{"formula": "V_O defect in amorphous In-Ga-Zn oxide, In/Ga/Zn = 1/3/2", "case": "mean value over the sites", "xc": "DD-PBE0", "remark": "a learned potential made the glass; not checked against measurements", "ε(+2/0) referenced downward from E_CBM, both charge states constrained to one site [eV]": 0.86}